Simulation summary

[HSE06] LaCu2SnSb, (110) film, about 9 Å thick ({100} on the underlying tetragonal axes), with Ag for the outermost Cu: calculated band gap = 0.00 eV
[r²SCAN] cubic perovskite BaFeO3, Sn(Fe), 1 out of 8: lattice constant a = 3.968 Å, mean distance from the doped site to its 6 nearest neighbours = 2.066 Å, change in volume per atom = 2.281 %
[r²SCAN] MgScPd4Ga2 (R-3m, #166): density of states within about 0.2 eV of the Fermi level = 0.388 states/eV per atom
[HSE06] SrPt2GaGe (P4/nmm), (100) surface, 4.3 Å film (remark: doubtful): density of states within about 0.2 eV of the Fermi level = 0.390 states/eV per atom
[rev-vdW-DF2] Ta4Mo5(110) (I4/mmm, #139), 13.6 Å slab: calculated band gap = 0.00 eV
[r2SCAN+D3(BJ)] IOF3 (P2_12_12_1, #19), Sn(I), 25% Sn substitution (remark: doubtful): change in volume per atom = -3.651 %
[HSE06] Zr3C (R-3m, #166): density of states within about 0.2 eV of the Fermi level = 0.634 states/eV per atom, mean Fermi velocity = 3.485 10⁵ m/s
[HISS] Sn5S6Se4 (C2/m), sheet, 1 layer: electron affinity = 4.99 eV
[PET-OMat-S (machine-learned potential)] Ni5GaAs (P4/mmm, #123), Si(As), 1 out of 4: substitution energy = -0.46 eV
[BEEF-vdW] Mg4AlGa3Te4Se6 (Cm): volume = 27.5 Å³ per atom
[PBEsol] Rh5PdSe8 (F222, #22), I(Se) (next to 1 Pd and 3 Rh), 1 out of 16: substitution energy = 0.49 eV
[r²SCAN] Hf4Nb2Al3C3 (C2/c, #15), neutral C(Al) (site 1 of 2), 24-atom simulation cell, with respect to the elemental phases: defect formation energy = 3.27 eV
[r2SCAN+SOC] IrCu3 (R-3m) (remark: doubtful): mean Fermi velocity = 4.548 10⁵ m/s
[PET-MAD-S 1.6 (machine-learned potential)] ordered Mg0.25Cd0.75S0.25Se0.75 (Cm, #8): bulk modulus = 51 GPa
[PBEsol+DMFT] perovskite LaTiO3 (Pnma, #62), F(O) (5-fold site), 4.17% F substitution: largest lasting moment of a d shell in the paramagnet = 0.510 μB, largest instantaneous moment of a d shell = 1.389 μB
[r2SCAN+D3(BJ)] W2MoSe2S2Te2 (Cm, #8): hole mass (harmonic mean over directions) = 0.873 m_e, energy of mixing from W2MoS4Te2 and W2MoSe4Te2 in the Cm structure = 9.251 meV/atom
[SOGGA] GaAl2N3 (C2/m), P substituting for N (site 1 of 4), 1 in 18 (remark: doubtful: it includes the strain energy of another functional's geometry): substitution energy = 5.04 eV
[r²SCAN] KTe3O6F (R-3), Sr substituting for K, 1 in 4: lattice constant a = 9.507 Å, lattice constant c = 13.81 Å, mean distance from the doped site to its 7 nearest neighbours = 2.702 Å, change in volume per atom = -1.190 %
[HSE06] NiB (C2/c), neutral H interstitial, 32-atom cell: density of states within about 0.4 eV of the Fermi level = 0.325 states/eV per atom
[PBEsol+D3(BJ)] In2Ga4P5As (R3, #146), Ge(P) (next to 4 Ga), 1 out of 10: calculated widest gap near the Fermi level = 0.642 eV, calculated gap between filled and empty levels = 0.000 eV
[r²SCAN] Cd5S3Te2 (Imm2): hole mass (harmonic mean over directions) = 0.455 m_e
[r²SCAN] Zr3Mn3Ge2Si (P-62m, #189): density of states within about 0.2 eV of the Fermi level = 0.403 states/eV per atom, spin polarisation near the Fermi level = 22.86 %, largest spin moment on one atom = 3.420 μB
[PBEsol] Ga4NPAs2 (Pmm2, #25), S(P), 1 out of 4: substitution energy = -0.32 eV
[PBEsol] NiSn4 (P4/nbm), (100) surface, 12.5 Å film: surface energy = 0.79 J/m²
[vdW-DF2] MoCo5 (P-62m), (10-10) surface, 11.3 Å film: net moment = 0.74 μB per atom
[optB88-vdW] ordered BaSe0.25Te0.75 (Pmmm, #47): calculated widest gap near the Fermi level = 1.646 eV, calculated gap between filled and empty levels = 1.646 eV
[HSE06] HfTaC2 (P4/nmm), (110) surface, 4.5 Å film: work function = 3.02 eV
[HSE06] KYSiS4 (P2_1, #4): calculated widest gap near the Fermi level = 3.889 eV, calculated gap between filled and empty levels = 3.889 eV
[PBEsol] Ag4Cu(100) (I4/m, #87), 9.5 Å slab: surface energy = 1.31 J/m²
[HSE06] Pt3AuZn4(110) (P4/mmm, #123), 4.0 Å slab: work function = 4.66 eV
[PBEsol] Ag2SiTe3 (Cmc2_1, #36): transverse speed of sound in a polycrystal = 1.625 km/s, elastic Debye temperature = 176.4 K
[r²SCAN] ordered GaP0.5Sb0.5 (P1, #1), neutral V(Ga) (site 3 of 4), 32-atom simulation cell, with respect to the elemental phases: defect formation energy = 2.52 eV